Computed values

Formula; Symmetry; Method; net spin moment [μ_B/atom]
barium gadolinium oxide (BaGdO3); R-3c, #167; r2SCAN; 1.20